DFT results

ABC-type thermal Rh ALD on Rh(111) (A = Rh(cod)Cp, B = O₂, C = NH₃), doses: 10 Pa for 2 s then 100 Pa for 10 s then 100 Pa for 10 s, with 5 s purges, cod: 1,5-cyclooctadiene
functional: a mean-field microkinetic model on optB88-vdW//rev-vdW-DF2 (worse than guessing on published processes)
remark: this model missed its lab check; the model has no sink for the precursor's carbon, so any that stays limits growth
lower bound of the atomic layer deposition temperature window, scanned over 50–400 °C: 225 °C

thermal ALD of MoSi₂ on Si-terminated tetragonal MoSi₂(112) using MoBr₄, SiH₄ and H₂ in sequence, doses: 10 Pa for 2 s then 100 Pa for 10 s then 100 Pa for 10 s, with 5 s purges
functional: a mean-field microkinetic model on optB88-vdW//rev-vdW-DF2 (worse than guessing on published processes)
remark: this model missed its lab check; growth from the precursor alone may be false; some by-products' volatility is assumed; saturation is unsure, as dense layers rebuild the surface; a dose's limit may be the assumed depth at some temperatures
lower bound of the atomic layer deposition temperature window, scanned over 50–400 °C: 325 °C
upper edge of the ALD window within the scanned range of 50 to 400 °C: 400 °C

thermal ALD of Ru on Ru(0001) from Ru(chd)(CO)3, then O2, then CH3OH, doses: 10 Pa for 2 s then 100 Pa for 10 s then 100 Pa for 10 s, with 5 s purges, chd: 1,3-cyclohexadiene
functional: a mean-field microkinetic model on rev-vdW-DF2 (worse than guessing on published processes)
remark: this model missed its lab check; the model has no sink for the precursor's carbon, so any that stays limits growth; rests on which adsorbates are assumed to crowd each other; the precursor may go on decomposing, so the real window may end far lower; the film may be impure; by-products leave only because the model's crowding weakens their binding
lower bound of the atomic layer deposition temperature window, scanned over 50–400 °C: 50 °C

thermal ALD of IrSi on Si-terminated IrSi(011) (b < a < c setting) using IrF₆ followed by Si₂H₆, doses: 10 Pa for 2 s then 100 Pa for 10 s, with 5 s purges
functional: a mean-field microkinetic model on rev-vdW-DF2 (worse than guessing on published processes)
remark: this model missed its lab check; saturation is unsure, as dense layers rebuild the surface; rests on which adsorbates are assumed to crowd each other; by-products leave only because the model's crowding weakens their binding; a dose's limit may be the assumed depth at some temperatures
lower bound of the atomic layer deposition temperature window, scanned over 50–400 °C: 50 °C
upper edge of the ALD window within the scanned range of 50 to 400 °C: 50 °C

thermal ALD of Mo on Mo(110) from MoH2Cp2, then N2O, doses: 10 Pa for 2 s then 100 Pa for 10 s, with 5 s purges
functional: a mean-field microkinetic model on optB88-vdW//rev-vdW-DF2 (worse than guessing on published processes)
remark: this model missed its lab check; the model has no sink for the precursor's carbon, so any that stays limits growth; saturation is unsure, as dense layers rebuild the surface
lower bound of the atomic layer deposition temperature window, scanned over 50–400 °C: 400 °C

Ir thermal ALD (Ir(EtCp)(COD)/purge/N₂O/purge) on Ir(111), doses: 10 Pa for 2 s then 100 Pa for 10 s, with 5 s purges, cod: 1,5-cyclooctadiene
functional: a mean-field microkinetic model on r²SCAN+rVV10//rev-vdW-DF2 (worse than guessing on published processes)
remark: this model missed its lab check; the model has no sink for the precursor's carbon, so any that stays limits growth
lower bound of the atomic layer deposition temperature window, scanned over 50–400 °C: 350 °C

thermal ALD of TiSi2 on Si-terminated C49-TiSi2(021) (axes a < c < b) from TiBr4, then SiH4, then H2, doses: 10 Pa for 2 s then 100 Pa for 10 s then 100 Pa for 10 s, with 5 s purges
functional: a mean-field microkinetic model on rev-vdW-DF2 (worse than guessing on published processes)
remark: this model missed its lab check; some by-products' volatility is assumed
lower bound of the atomic layer deposition temperature window, scanned over 50–400 °C: 250 °C
upper edge of the ALD window within the scanned range of 50 to 400 °C: 400 °C

CoSi₂ growth by thermal ALD from cobalt N,N'-dimethylacetamidinate, Co(Me-amd)2, and then Si₂H₆ on silicon-terminated CoSi₂(111), doses: 10 Pa for 2 s then 100 Pa for 10 s, with 5 s purges, Me-amd: N,N'-dimethylacetamidinate
functional: a mean-field microkinetic model on optB88-vdW//rev-vdW-DF2 (worse than guessing on published processes)
remark: this model missed its lab check; growth from the precursor alone may be false; the precursor already loosens a ligand as it lands; the model has no sink for the precursor's carbon, so any that stays limits growth; a dose's limit may be the assumed depth at some temperatures
lower bound of the atomic layer deposition temperature window, scanned over 50–400 °C: 300 °C